Al<sub>6</sub>CuIrMo (space group #107), (100) surface, 6.0 Å film by LDA -> DOS within ~0.2 eV of E<sub>F</sub> 0.550 states/eV per atom
SnNbS<sub>2</sub>Se<sub>2</sub> (space group #10), 2D slab, 2 layers by PBE+D3(BJ) (remark: doubtful: the cells may differ in a second way, such as a distortion that only some of them made, so their differences needn't come from the stated change) -> DOS within ~0.2 eV of E<sub>F</sub> 0.417 states/eV per atom